Within transition-state theory on optB88-vdW//r²SCAN+rVV10, the reaction [CHO2]* + Mo(CO)6 → [CHO2]Mo(CO)5* + CO at a full inhibitor layer of HCOOH (bound by HCOOH + OH* → CHO2* + H2O; 4.1 per nm²), less one molecule per cell, on a-SiO2 (4.1 OH/nm²) (A = 1.45 nm², P = 10 Pa) (remark: not checked against measurements; from a constrained structure, not a true saddle; one patch of a glass that a learned potential made; the slab has a lower form; with estimated vibrations) is found to have a log10 of the site-normalised net rate (s⁻¹) at 150 °C, parallel reactions not considered of -6.0, a log10 of the site-normalised net rate (s⁻¹) at 250 °C, parallel reactions not considered of -4.8 and a log10 of the site-normalised net rate (s⁻¹) at 350 °C, parallel reactions not considered of -3.9.
Within transition-state theory on optB88-vdW//r²SCAN+rVV10, the reaction [C2H4S2]H* + MoCl5 → [C2H4S2]MoCl4* + HCl at a full inhibitor layer of 1,2-ethanedithiol (bound by ethanedithiol + NH2* → C2H5S2* + NH3; 3.4 per nm²) on amorphous Si3N4 with surface densities of 4.3 NH2 and 4.3 NH per nm² (A = 1.16 nm², P = 10 Pa) (remark: not checked against measurements; its edge-sharing tetrahedra may be unusually reactive; one patch of a glass that a learned potential made; the reference layer relaxed to a lower form; the slab has a lower form; with estimated vibrations) is found to have a log10 of the site-normalised net rate (s⁻¹) at 250 °C, parallel reactions not considered of 3.1, a log10 of the site-normalised net rate (s⁻¹) at 400 °C, parallel reactions not considered of 2.2 and a log10 of the site-normalised net rate (s⁻¹) at 550 °C, parallel reactions not considered of 1.7.
The reaction RuO4 → RuO3* + O* at a full inhibitor layer of hexafluoroacetylacetone (enol) (bound by Hhfac → C5HO2F6* + ½ H2; 2.5 per nm²), less one molecule per cell, on pristine Ru(0001) (A = 1.57 nm², P = 10 Pa) was studied in transition-state theory on r²SCAN+rVV10 (remark: not checked against measurements; from a constrained structure, not a true saddle; the inhibitors move aside, over an unknown barrier; with estimated vibrations), where its log10 of the site-normalised net rate (s⁻¹) at 150 °C, parallel reactions not considered equals 4.3, its log10 of the site-normalised net rate (s⁻¹) at 250 °C, parallel reactions not considered equals 4.2 and its log10 of the site-normalised net rate (s⁻¹) at 350 °C, parallel reactions not considered equals 4.0.